Computed values

| formula | symmetry | case | theory | remark | maximum zone-center phonon frequency (no LO-TO splitting) [cm⁻¹] |
|---|---|---|---|---|---|
| TiTaRuCu | #216 | external pressure of 2 GPa | MACE-MPA-0 (machine-learned potential) | without LO-TO splitting | 217 |
| AuTlTe2 | I-4m2 | -2.25% biaxial strain in the (001) plane | MACE-MPA-0 (machine-learned potential) | without LO-TO splitting | 112 |